compound & symmetry & system & theory & remark & result \\
\hline
cobalt monosilicide (CoSi) & No. 225 & - & DFT-r2SCAN & - & electronic density of states at the Fermi level N(EF) 0.617 states/eV per atom; Fermi-surface average of vF 5.229 10⁵ m/s \\
NbMoSe₂S₂ & No. 156 & - & DFT-PBEsol & - & electronic density of states at the Fermi level N(EF) 0.486 states/eV per atom \\
Ba₂CuTe₃ & No. 174 & - & DFT-PBE & - & electronic density of states at the Fermi level N(EF) 1.515 states/eV per atom \\
AuAg & No. 187 & - & DFT (LDA) & - & electronic density of states at the Fermi level N(EF) 0.303 states/eV per atom; Fermi-surface average of vF 12.33 10⁵ m/s \\
MgCoAu & No. 38 & under 5 GPa & DFT-PBEsol & - & electronic density of states at the Fermi level N(EF) 0.778 states/eV per atom; spin polarization near the Fermi level -54.73 %; maximum site-projected spin moment 1.542 Bohr magnetons \\
CuCoPtNi & No. 47 & (100) in-plane biaxial strain of -1.5% & DFT-PBEsol & - & electronic density of states at the Fermi level N(EF) 1.297 states/eV per atom; Fermi-surface average of vF 2.696 10⁵ m/s; spin polarization near the Fermi level -60.59 %; maximum site-projected spin moment 1.689 Bohr magnetons \\
Bi₂TaS₃ & No. 164 & under 1 GPa & DFT (LDA) & doubtful & electronic density of states at the Fermi level N(EF) 0.623 states/eV per atom \\
PdNi & No. 166 & (0001) in-plane biaxial strain of +1.5% & DFT-PBE & - & electronic density of states at the Fermi level N(EF) 1.605 states/eV per atom; Fermi-surface average of vF 2.845 10⁵ m/s; spin polarization near the Fermi level -82.25 %; maximum site-projected spin moment 0.865 Bohr magnetons; energy relative to the unstrained structure 5.654 meV atom⁻¹; half-trace of the in-plane stress tensor (compression negative) 4.491 GPa \\